DFT results

When AsBiGa2 [P-4m2] (biaxial ε∥ = -2.25%, (110) plane) is calculated with AM05, the lowest optical phonon frequency at Γ (imaginary shown as negative) is 42.40 1/cm. When GaN [P63/mmc] (at 10 GPa) is calculated with DFT-PBEsol, the lowest optical phonon frequency at Γ (imaginary shown as negative) is -333.9 1/cm. We ran PET-MAD-S 1.6 (machine-learned potential) on GaMoTa2 [Fm-3m] and found that its lowest optical phonon frequency at Γ (imaginary shown as negative) is 101.3 1/cm. When wurtzite Si0.5Ge0.5 [P6_3mc] (biaxial ε∥ = -2.4%, (0001) plane) is calculated with DFT-PBEsol, the lowest optical phonon frequency at Γ (imaginary shown as negative) is 66.92 1/cm. We ran DFT-PBEsol on In3GaP2As2 [Pmm2] and found that its lowest optical phonon frequency at Γ (imaginary shown as negative) is 51.53 1/cm. When diamond (carbon) ((001) biaxial strain, ε∥ = -1.5%, ε⊥ = 0) is calculated with DFT (r2SCAN), the lowest optical phonon frequency at Γ (imaginary shown as negative) is 1356 1/cm, the ⟨ε∞⟩ is 5.731, the polarization-averaged long-wavelength refractive index is 2.394 and the optical anisotropy Δn (ne − no) is 0.035. When unstrained C (diamond, Fd-3m) is measured, the electronic permittivity is 5.5 (table mostly at 300 K) and the refractive index is 2.4 (visible). When unstrained C (graphite, P63/mmc) is measured, the size of the birefringence is 0.5 (single crystal). When InGaN2 [P3m1] (-1.5% biaxial strain in the (0001) plane) is calculated with DFT (r2SCAN), the lowest optical phonon frequency at Γ (imaginary shown as negative) is 102.0 1/cm. We ran PBE+D3 on HLi4P [I4_1/a] and found that its lowest optical phonon frequency at Γ (imaginary shown as negative) is 97.46 1/cm. We ran PET-OMat-S (machine-learned potential) on Ag3Bi2PS6 [P-3m1] and found that its lowest optical phonon frequency at Γ (imaginary shown as negative) is -246.8 1/cm. We ran PET-MAD-S 1.6 (machine-learned potential) on B2 ruthenium aluminide ((111) biaxial strain, ε∥ = +1%, ε⊥ = 0) and found that its lowest optical phonon frequency at Γ (imaginary shown as negative) is 302.6 1/cm. We ran DFT-PBEsol on ordered Hg0.5Zn0.5Te [P3m1] (uniaxial [0001] strain of +1.5%) and found that its lowest optical phonon frequency at Γ (imaginary shown as negative) is 24.03 1/cm. We ran DFT-PBEsol on CdPbTe2 [R3m] and found that its lowest optical phonon frequency at Γ (imaginary shown as negative) is 14.01 1/cm. When WPb2 [P6222] is calculated with DFT-PBE, the lowest optical phonon frequency at Γ (imaginary shown as negative) is 36.65 1/cm. We ran DFT-PBEsol on PtNiSi [F-43m] (at 5 GPa) and found that its lowest optical phonon frequency at Γ (imaginary shown as negative) is 204.7 1/cm. We ran SevenNet-0 (machine-learned potential) on CuLaO2 [P3m1] (remark: doubtful) and found that its lowest optical phonon frequency at Γ (imaginary shown as negative) is -183.2 1/cm. When Ba2O6TiZr [P4/mmm] is calculated with DFT-PBEsol, the lowest optical phonon frequency at Γ (imaginary shown as negative) is -274.7 1/cm.